Simulation summary

1. reaction AlH(Me-amd)* → AlH* + Me-amd* on Al/Cu-terminated η2-CuAl(001) (axes b < c < a), Me-amd: N,N'-dimethylacetamidinate: harmonic transition-state theory on rev-vdW-DF2 (remark: this method missed its lab check on barriers) log10 of the forward rate constant in s⁻¹ (200 °C) 5.0, log10 of the forward rate constant in s⁻¹ (300 °C) 6.5, log10 of the forward rate constant in s⁻¹ (400 °C) 7.6, log10 of the backward rate constant in s⁻¹ (300 °C, per site at unit coverages) 6.6
2. the reaction Ru(C6H6)(chd)* → Ru(chd)* + C6H6* on Al-terminated RuAl(100) precovered with 1.2 chd per nm², 1.61 nm² cell, chd: 1,3-cyclohexadiene: harmonic transition-state theory on optB88-vdW//rev-vdW-DF2 (remark: the same calculation in rev-vdW-DF2 missed its lab check on clean surfaces' barriers; DFT didn't follow the whole path; may be too fast, as any rise to the separated fragments isn't counted) log10 of the forward rate constant in s⁻¹ (200 °C) -0.8, log10 of the forward rate constant in s⁻¹ (300 °C) 1.4, log10 of the forward rate constant in s⁻¹ (400 °C) 2.9, log10 of the reaction probability per collision from the gas (300 °C, if the layer doesn't block it) -8.0
3. N2H4(ad) → 2 NH2(ad) on Ir(211) (NH precoverage: 9.1 nm⁻²), slab cell with a surface area of 1.09 nm²: harmonic transition-state theory on RPBE//rev-vdW-DF2 (remark: the barrier may be too high, as the path starts above the reactants' lowest state; the saddle has no imaginary mode on a rigid slab; the layer rearranges into a higher form than its reference, and a lower one may exist; the barrier may be too low, as DFT didn't follow the whole path) log10 of the forward rate constant in s⁻¹ (200 °C) 1.9, log10 of the forward rate constant in s⁻¹ (300 °C) 3.8, log10 of the forward rate constant in s⁻¹ (400 °C) 5.2
4. surface step Co(CO)4(ads) → Co(CO)3(ads) + CO(ads) on Co/Si-terminated CoSi(100) with a preadsorbed CH3 coverage of 5.1 nm⁻², slab cell with a surface area of 1.17 nm²: harmonic transition-state theory on rev-vdW-DF2 (remark: this method missed its lab check on clean surfaces' barriers; a pose with a barely broken bond is lower; an adsorbed state may be short-lived; it may split as it lands; the barrier may be too low, as DFT didn't follow the whole path; no saddle was found on the path; may be too fast, as any rise to the separated fragments isn't counted) log10 of the forward rate constant in s⁻¹ (200 °C) 12.4, log10 of the forward rate constant in s⁻¹ (300 °C) 12.5, log10 of the forward rate constant in s⁻¹ (400 °C) 12.6
5. *CH3OH → *CH3O + *H on PF3*-precovered Mo(110), 3.6 PF3* nm⁻², slab cell with a surface area of 1.12 nm²: harmonic transition-state theory on r2SCAN+rVV10//rev-vdW-DF2 (remark: the same calculation in rev-vdW-DF2 missed its lab check on clean surfaces' barriers) log10 of the forward rate constant in s⁻¹ (200 °C) 9.7, log10 of the forward rate constant in s⁻¹ (300 °C) 10.3, log10 of the forward rate constant in s⁻¹ (400 °C) 10.8, log10 of the backward rate constant in s⁻¹ (300 °C, per site at unit coverages) -3.2
6. loss of one H atom from adsorbed CH3C(CH2)NH2 to the Co/Si-terminated CoSi2(110) surface, leaving CH3C(CH)NH2* and H*: harmonic transition-state theory on rev-vdW-DF2 (remark: this method missed its lab check on barriers) log10 of the forward rate constant in s⁻¹ (200 °C) 2.9, log10 of the forward rate constant in s⁻¹ (300 °C) 4.7, log10 of the forward rate constant in s⁻¹ (400 °C) 5.9, log10 of the backward rate constant in s⁻¹ (300 °C, per site at unit coverages) 5.1, log10 of the reaction probability per collision from the gas (300 °C) -0.4
7. Al(CH3)F* splitting into AlF* and CH3* on the (110) facet of D0₂₃-ZrAl3, Al-terminated: harmonic transition-state theory on rev-vdW-DF2 (remark: this method missed its lab check on barriers) log10 of the forward rate constant in s⁻¹ (200 °C) 7.1, log10 of the forward rate constant in s⁻¹ (300 °C) 8.0, log10 of the forward rate constant in s⁻¹ (400 °C) 8.7, log10 of the backward rate constant in s⁻¹ (300 °C, per site at unit coverages) 12.6
8. reaction Al(N(CH3)2)(acac)* → Al(N(CH3)2)* + acac* on Al-terminated NiAl(100), acac: acetylacetonate: harmonic transition-state theory on optB88-vdW//rev-vdW-DF2 (remark: the same calculation in rev-vdW-DF2 missed its lab check on barriers) log10 of the forward rate constant in s⁻¹ (200 °C) 2.2, log10 of the forward rate constant in s⁻¹ (300 °C) 4.2, log10 of the forward rate constant in s⁻¹ (400 °C) 5.7, log10 of the backward rate constant in s⁻¹ (300 °C, per site at unit coverages) 6.1
9. reaction AlCpCl* → Al(Cp)* + Cl* on Al/Ir-terminated IrAl(110): harmonic transition-state theory on RPBE//rev-vdW-DF2 (remark: an adsorbate's ring lies on the surface, and has nearly left its metal) log10 of the forward rate constant in s⁻¹ (200 °C) 6.2, log10 of the forward rate constant in s⁻¹ (300 °C) 7.7, log10 of the forward rate constant in s⁻¹ (400 °C) 8.8
10. reaction Si(CH3)(N(C(CH3)(NCH(CH3)2))(CH(CH3)2))* → SiN(C(CH3)(NCH(CH3)2))(CH(CH3)2)* + CH3* on Co(0001): harmonic transition-state theory on optB88-vdW//rev-vdW-DF2 (remark: the same calculation in rev-vdW-DF2 missed its lab check on barriers) log10 of the forward rate constant in s⁻¹ (200 °C) -5.1, log10 of the forward rate constant in s⁻¹ (300 °C) -2.1, log10 of the forward rate constant in s⁻¹ (400 °C) 0.1, log10 of the backward rate constant in s⁻¹ (300 °C, per site at unit coverages) 0.1
11. the reaction (Cp)* → cyclo[CCHCHCHCH]* + H* on Rh(100): harmonic transition-state theory on r2SCAN+rVV10//rev-vdW-DF2 (remark: the same calculation in rev-vdW-DF2 missed its lab check on barriers) log10 of the forward rate constant in s⁻¹ (200 °C) 0.5, log10 of the forward rate constant in s⁻¹ (300 °C) 2.7, log10 of the forward rate constant in s⁻¹ (400 °C) 4.2, log10 of the backward rate constant in s⁻¹ (300 °C, per site at unit coverages) 8.3
12. reaction Sc(cyclo[CCHCHCHCH])CpCl* → ScCpCl* + cyclo[CCHCHCHCH]* on Al/Sc-terminated Al3Sc(111): harmonic transition-state theory on rev-vdW-DF2 (remark: this method missed its lab check on barriers; an adsorbate's ring lies on the surface, and has nearly left its metal) log10 of the forward rate constant in s⁻¹ (200 °C) 5.6, log10 of the forward rate constant in s⁻¹ (300 °C) 6.9, log10 of the forward rate constant in s⁻¹ (400 °C) 7.7
13. dissociation of CH3NH* into CH3N* and H* on the Si-terminated HfSi(210) surface (lattice parameters b < c < a): harmonic transition-state theory on optB88-vdW//rev-vdW-DF2 (remark: the same calculation in rev-vdW-DF2 missed its lab check on barriers) log10 of the forward rate constant in s⁻¹ (200 °C) 6.1, log10 of the forward rate constant in s⁻¹ (300 °C) 7.3, log10 of the forward rate constant in s⁻¹ (400 °C) 8.2, log10 of the backward rate constant in s⁻¹ (300 °C, per site at unit coverages) 0.3
14. reaction Ti(N(CH3)2)2Cl2* → Ti(N(CH3)2)Cl2* + N(CH3)2* on Si-terminated C54-TiSi2(111) precovered with 8.8 Cl per nm², slab cell with a surface area of 1.36 nm²: harmonic transition-state theory on optB88-vdW//rev-vdW-DF2 (remark: the same calculation in rev-vdW-DF2 missed its lab check on clean surfaces' barriers; the surface itself rearranges; the layer rearranges into a lower form than its reference; counts from the reactant's rearranged layer; the top may be too high, as its layer is in a higher form than the reactant's; the search may have missed a lower arrangement of the layer; may include a further rebuilding of the surface; DFT didn't follow the whole path; may be too fast, as any rise to the separated fragments isn't counted) log10 of the forward rate constant in s⁻¹ (200 °C) -34.1, log10 of the forward rate constant in s⁻¹ (300 °C) -26.7, log10 of the forward rate constant in s⁻¹ (400 °C) -21.6
15. reaction Ru(cyclo[C(CH(CH3)2)CHCHC(CH2)CHCH])(chd)* → Ru(chd)* + cyclo[C(CH(CH3)2)CHCHC(CH2)CHCH]* on Ru(0001), chd: 1,3-cyclohexadiene: harmonic transition-state theory on RPBE//rev-vdW-DF2 (remark: an adsorbate's ring lies on the surface, and has nearly left its metal) log10 of the forward rate constant in s⁻¹ (200 °C) 8.2, log10 of the forward rate constant in s⁻¹ (300 °C) 9.0, log10 of the forward rate constant in s⁻¹ (400 °C) 9.6
16. surface reaction AlClI3* → AlClI2* + I* over θ-CuAl2(101) (Al/Cu termination): harmonic transition-state theory on optB88-vdW//rev-vdW-DF2 (remark: the same calculation in rev-vdW-DF2 missed its lab check on barriers) log10 of the forward rate constant in s⁻¹ (200 °C) 8.9, log10 of the forward rate constant in s⁻¹ (300 °C) 9.5, log10 of the forward rate constant in s⁻¹ (400 °C) 9.9, log10 of the backward rate constant in s⁻¹ (300 °C, per site at unit coverages) 2.4
17. the reaction CH3CHCHC(CH3)O* → CH3CCHC(CH3)O* + H* on Al-terminated Ni2Al3(10-11): harmonic transition-state theory on optB88-vdW//rev-vdW-DF2 (remark: the same calculation in rev-vdW-DF2 missed its lab check on barriers) log10 of the forward rate constant in s⁻¹ (200 °C) -1.6, log10 of the forward rate constant in s⁻¹ (300 °C) 0.9, log10 of the forward rate constant in s⁻¹ (400 °C) 2.7, log10 of the backward rate constant in s⁻¹ (300 °C, per site at unit coverages) 3.1, log10 of the reaction probability per collision from the gas (300 °C) 0.0
18. NiSi(010) surface step CH3I(ad) → CH3(ad) + I(ad) (Ni/Si-terminated, cell edges b < a < c): harmonic transition-state theory on optB88-vdW//rev-vdW-DF2 (remark: the same calculation in rev-vdW-DF2 missed its lab check on barriers) log10 of the forward rate constant in s⁻¹ (200 °C) 5.1, log10 of the forward rate constant in s⁻¹ (300 °C) 6.3, log10 of the forward rate constant in s⁻¹ (400 °C) 7.2, log10 of the backward rate constant in s⁻¹ (300 °C, per site at unit coverages) -8.5, log10 of the reaction probability per collision from the gas (300 °C) -3.1
19. CH2N* dissociation to CH2* + N* at the (111) surface of platinum: harmonic transition-state theory on r2SCAN+rVV10//rev-vdW-DF2 (remark: the same calculation in rev-vdW-DF2 missed its lab check on barriers) log10 of the forward rate constant in s⁻¹ (200 °C) -6.6, log10 of the forward rate constant in s⁻¹ (300 °C) -3.1, log10 of the forward rate constant in s⁻¹ (400 °C) -0.6, log10 of the backward rate constant in s⁻¹ (300 °C, per site at unit coverages) -1.5
20. dissociation of adsorbed AlCl3 into AlCl2* and Cl* on Al-terminated Al3Ta(110) bearing 3.6 N(CH3)2 per nm², slab cell with a surface area of 1.4 nm²: harmonic transition-state theory on optB88-vdW//rev-vdW-DF2 (remark: the same calculation in rev-vdW-DF2 missed its lab check on clean surfaces' barriers; no saddle, and the path may rise further; may be too fast, as any rise to the separated fragments isn't counted) log10 of the forward rate constant in s⁻¹ (200 °C) 2.7, log10 of the forward rate constant in s⁻¹ (300 °C) 4.4, log10 of the forward rate constant in s⁻¹ (400 °C) 5.6, log10 of the reaction probability per collision from the gas (300 °C, if the layer doesn't block it) 0.0
21. the reaction W(CH3)6* → W(CH2)(CH3)5* + H* on Si-terminated tetragonal WSi2(112) precovered with 6.4 Cl per nm², 1.24 nm² cell: harmonic transition-state theory on RPBE//rev-vdW-DF2 (remark: the surface itself rearranges; an adsorbed state may be short-lived; only a state on top of the layer, and a chemisorbed one may have been missed; the layer has a lower arrangement that the search missed; the layer rearranges into a higher form than its reference, and a lower one may exist; may include a further rebuilding of the surface; only an estimate, as no saddle converged; may be too fast, as any rise to the separated fragments isn't counted; the reactant is unbound in this method, so this means little) log10 of the forward rate constant in s⁻¹ (200 °C) -11.5, log10 of the forward rate constant in s⁻¹ (300 °C) -7.6, log10 of the forward rate constant in s⁻¹ (400 °C) -4.8
22. reaction Pt(CH3)3(Cp)* → Pt(CH2)(CH3)2(Cp)* + H* on Si-terminated PtSi(011) (axes b < a < c) precovered with 17.7 Pt per nm², slab cell with a surface area of 1.58 nm²: harmonic transition-state theory on optB88-vdW//rev-vdW-DF2 (remark: the same calculation in rev-vdW-DF2 missed its lab check on clean surfaces' barriers; an adsorbed state may be short-lived; the barrier may be far too high, as the path may not begin at the reactant's lowest pose; may be too fast, as any rise to the separated fragments isn't counted) log10 of the forward rate constant in s⁻¹ (200 °C) 6.4, log10 of the forward rate constant in s⁻¹ (300 °C) 7.7, log10 of the forward rate constant in s⁻¹ (400 °C) 8.5
23. the reaction HI* → H* + I* on Si-terminated ZrSi2(021) (axes c < a < b): harmonic transition-state theory on optB88-vdW//rev-vdW-DF2 (remark: the same calculation in rev-vdW-DF2 missed its lab check on barriers; the saddle is mainly another motion than the bond's breaking) log10 of the forward rate constant in s⁻¹ (200 °C) 11.4, log10 of the forward rate constant in s⁻¹ (300 °C) 11.7, log10 of the forward rate constant in s⁻¹ (400 °C) 11.9, log10 of the backward rate constant in s⁻¹ (300 °C, per site at unit coverages) -4.5, log10 of the reaction probability per collision from the gas (300 °C) -0.1
24. the reaction Hf(N(CH3)2)3(NH3)* → Hf(N(CH3)2)3(NH2)* + H* on Hf/N-terminated HfN(100): harmonic transition-state theory on RPBE//rev-vdW-DF2 (remark: the barrier may be too low, as DFT didn't follow the whole path) log10 of the forward rate constant in s⁻¹ (200 °C) 9.1, log10 of the forward rate constant in s⁻¹ (300 °C) 9.6, log10 of the forward rate constant in s⁻¹ (400 °C) 10.0, log10 of the backward rate constant in s⁻¹ (300 °C, per site at unit coverages) -9.7
25. surface reaction Ta(CH3O)5(ads) + H(ads) → Ta(CH3O)4(ads) + CH3OH(ads) on N-terminated ε-TaN(10-11): harmonic transition-state theory on optB88-vdW//rev-vdW-DF2 (remark: the same calculation in rev-vdW-DF2 missed its lab check on barriers; the saddle is only one stage's, and another may be higher; DFT didn't follow the whole path) log10 of the forward rate constant in s⁻¹ (200 °C, per site at unit coverages) -10.4, log10 of the forward rate constant in s⁻¹ (300 °C, per site at unit coverages) -6.1, log10 of the forward rate constant in s⁻¹ (400 °C, per site at unit coverages) -3.1, log10 of the backward rate constant in s⁻¹ (300 °C, per site at unit coverages) -1.3
26. Co(CO)4* ⟶ Co(CO)3* + CO* on Al/Co-terminated CoAl(110) with an H areal density of 4.4 atoms per nm², slab cell with a surface area of 0.91 nm²: harmonic transition-state theory on RPBE//rev-vdW-DF2 (remark: it may split as it lands; may be too fast, as any rise to the separated fragments isn't counted) log10 of the forward rate constant in s⁻¹ (200 °C) 12.4, log10 of the forward rate constant in s⁻¹ (300 °C) 12.5, log10 of the forward rate constant in s⁻¹ (400 °C) 12.5
27. O transfer to the surface (MoO2Br2* → MoOBr2* + O*) on the Si-terminated (112) slab of tetragonal MoSi2 with a preadsorbed I layer of 5.6 atoms nm⁻², slab cell with a surface area of 1.24 nm²: harmonic transition-state theory on rev-vdW-DF2 (remark: this method missed its lab check on clean surfaces' barriers; the surface itself rearranges; the layer rearranges into a higher form than its reference, and a lower one may exist; the barrier may be too high, as the path starts above the reactants' lowest state; the search may have missed a lower arrangement of the layer; may be too fast, as any rise to the separated fragments isn't counted) log10 of the forward rate constant in s⁻¹ (200 °C) 0.0, log10 of the forward rate constant in s⁻¹ (300 °C) 2.3, log10 of the forward rate constant in s⁻¹ (400 °C) 3.9
28. reaction Me-amd* → CH3NC(CH3)NCH2* + H* on Sc/Si-terminated ScSi(010) (axes c < a < b), Me-amd: N,N'-dimethylacetamidinate: harmonic transition-state theory on r2SCAN+rVV10//rev-vdW-DF2 (remark: the same calculation in rev-vdW-DF2 missed its lab check on barriers) log10 of the forward rate constant in s⁻¹ (200 °C) -1.6, log10 of the forward rate constant in s⁻¹ (300 °C) 0.9, log10 of the forward rate constant in s⁻¹ (400 °C) 2.7, log10 of the backward rate constant in s⁻¹ (300 °C, per site at unit coverages) 4.3